* Cs2LiAlCl6 in Fm-3m, cubic, (111) in-plane biaxial strain of +0.75%: vdW-DF-cx atomic volume 24.9 Å³ per atom
* La3Ni2Au in P4/mmm, tetragonal: DFT-PBEsol lowest optical-branch frequency at the BZ center (negative for an imaginary mode) 13.78 cm^-1
* ScZrTaO6 in P42nm, tetragonal, (001) in-plane biaxial strain of +2.4%: hybrid DFT (HSE06) calculated minimum direct band gap 4.972 eV, strain energy Es 15.29 meV per atom, avg. in-plane stress (+ = tension) 8.129 GPa
* InGa5As6 in P3m1, trigonal: TASK directional harmonic mean hole mass ⟨1/mh*⟩⁻¹ 0.192 m_e
* CsK4H5 in C2/m: TASK electron effective mass m* 0.77 m_e
* Tl3H2Br in Immm, orthorhombic, under 1.5 GPa pressure: CHGNet 0.3.0 (machine-learned potential) (remark: without LO-TO splitting) top zone-centre optical mode 822 cm^-1
* Pb4CdTe2Se3 in Cm, monoclinic: B1WC calculated electronic band gap 1.13 eV
* V2Al in Fmmm, orthorhombic: DFT (r2SCAN) electronic density of states near the Fermi level (within about 0.2 eV) 0.782 states/eV per atom, Fermi velocity averaged over the Fermi surface 3.306 10⁵ m/s, polarization-averaged intraband plasma energy 4.469 eV, directionally averaged resistivity–mean free path product 10.48 10⁻¹⁶ Ω m²
* CoAl3 in Cmcm, orthorhombic, at the lattice parameters of AgAl3: DFT (r2SCAN) average nearest-neighbour interatomic distance 2.686 Å, mean distance between the cobalt site and the 12 closest atoms 2.810 Å
* Sc2Rh3Ge in R-3m, rhombohedral: DFT-PBEsol (remark: without LO-TO splitting) top zone-centre optical mode 350 cm^-1
* Ga5N3O3 in Pmm2, orthorhombic: DFT (LDA) electron effective mass m* 0.23 m_e
* CsCuS in Cmcm, orthorhombic: MACE-MPA-0 (machine-learned potential) (remark: without LO-TO splitting) top zone-centre optical mode 388 cm^-1
* In6SbAs5 in Cm, monoclinic: DFT (r2SCAN) ρ 5.465 g/cm3, average nearest-neighbour interatomic distance 2.588 Å, a 7.569 Å, unit cell dimension b 13.12 Å, unit-cell parameter c 7.678 Å, β angle of the conventional unit cell 109.1 deg
* SiBiSe3 in P-31m, on the lattice of SiBiTe3: r2SCAN+rVV10 calculated electronic band gap 0.79 eV
* Cs2Y2MgZnSe6 in Amm2, orthorhombic: DFT (LDA) (remark: doubtful: it includes the strain energy of another functional's geometry) formation energy -1.59 eV per atom
* KScTeSe in P1, triclinic: TM formation energy -1.48 eV per atom
* SrNiLiGa in R3m, rhombohedral: DFT-PBEsol formation energy -0.26 eV per atom
* Cd2AsCl in I-42d, tetragonal: DFT (r2SCAN) formation energy -0.59 eV per atom
* MoBiAs in C2/m, monoclinic: optB86b-vdW electronic density of states near the Fermi level (within about 0.2 eV) 0.722 states/eV per atom
* ordered Mo3Ge0.5Si0.5 in Pm-3, cubic: DFT (r2SCAN) EPC constant λ 0.447, average distance an electron travels between collisions at 300 K 6.974 nm
* Ni2CuGa3 in P-3m1, trigonal, at the lattice parameters of Ni2CuAl3: DFT (r2SCAN) electronic density of states near the Fermi level (within about 0.2 eV) 0.276 states/eV per atom
* Sb3GaS3Se3 in R3, rhombohedral: SevenNet-l3i5 (machine-learned potential) (remark: doubtful: it relaxed to a cell whose proportions differ from the given one's by over 8%; without LO-TO splitting) top zone-centre optical mode 324 cm^-1
* Ta5Mo2 in R-3m, rhombohedral: PET-OMAD-S (machine-learned potential) bulk modulus K 196 GPa
* CaLaAgGa in F-43m, cubic: DFT-PBEsol lowest optical-branch frequency at the BZ center (negative for an imaginary mode) 73.99 cm^-1
* ZrTiPt2Si2 in P-4m2, tetragonal, (001) in-plane biaxial strain of -4.5%: hybrid DFT (HSE06) calculated electronic band gap 1.42 eV
* AgCu2AlO4 in I-42m, tetragonal: DFT (r2SCAN) (remark: without LO-TO splitting) top zone-centre optical mode 699 cm^-1
* Sc2NbZn in P4/mmm, tetragonal, (100) in-plane biaxial strain of -2.4%: DFT-PBEsol lowest optical-branch frequency at the BZ center (negative for an imaginary mode) 118.9 cm^-1
* TiTaGe in Pmmn, orthorhombic: DFT-PBEsol lowest optical-branch frequency at the BZ center (negative for an imaginary mode) 102.3 cm^-1, EPC constant λ 0.403, average distance an electron travels between collisions at 300 K 5.254 nm
* ordered Zr0.5Ti0.5C in P-3m1, trigonal, at the lattice parameters of ZrTiN2: DFT (LDA) electronic density of states near the Fermi level (within about 0.2 eV) 0.168 states/eV per atom
* MgAlInS4 in P222: vdW-DF directional harmonic mean hole mass ⟨1/mh*⟩⁻¹ 1.512 m_e, formation energy referenced to the P-42m phases of MgIn2S4 and MgAl2S4 0.364 meV per atom
* Ag2AlBTe2Se2 in C2: PET-OMAD-S (machine-learned potential) atomic volume 24.0 Å³ per atom
* CaPdF6 in Fm-3m: DFT (LDA) calculated electronic band gap 1.94 eV